According to r2SCAN+rVV10, ZnAlSbS (R3m) has a calculated Kane energy of the transition across the least direct gap of 0.22 eV.
At the r²SCAN level, AgRa2O3 (C2/m) shows a calculated Kane energy of the transition across the least direct gap of 1.80 eV and a calculated height of the onset of absorption above the band gap of 0.11 eV.
At the r²SCAN level, Ce4N4Te3 (Amm2) shows a calculated Kane energy of the transition across the least direct gap of 0.34 eV and a calculated height of the onset of absorption above the band gap of 0.03 eV.
According to r2SCAN+rVV10, BiInSe2I (R3m) (gap: HSE06, wavelength: 589, thickness: 500) has a calculated Kane energy of the transition across the least direct gap of 0.94 eV.
According to r²SCAN, Na2CoH5 (P4/mmm) has a calculated Kane energy of the transition across the least direct gap of 0.00 eV and a calculated height of the onset of absorption above the band gap of 0.68 eV.
According to r²SCAN, K2NaGaP2 (Ibam) (gap: HSE06, wavelength: 589, thickness: 500) has a calculated Kane energy of the transition across the least direct gap of 0.03 eV.
At the r²SCAN level, CdSb2Br2 (P-3m1) shows a calculated Kane energy of the transition across the least direct gap of 2.58 eV and a calculated height of the onset of absorption above the band gap of 0.42 eV.
According to r²SCAN, KICl4 (I4/mcm) has a calculated Kane energy of the transition across the least direct gap of 0.00 eV.
According to r2SCAN+rVV10, Ra2ZrSe4 (I4/mmm) (gap: HSE06, wavelength: 589, thickness: 500) has a calculated Kane energy of the transition across the least direct gap of 0.00 eV.
At the r²SCAN level, Ruddlesden-Popper Sr2TiO4 shows a calculated Kane energy of the transition across the least direct gap of 0.00 eV.
According to r2SCAN+rVV10, BeSn2OF4 (P-1) has a calculated Kane energy of the transition across the least direct gap of 0.96 eV.
According to r2SCAN+rVV10, Ga2SiAsSe2 (P3m1) has a calculated Kane energy of the transition across the least direct gap of 2.78 eV and a calculated height of the onset of absorption above the band gap of 1.13 eV.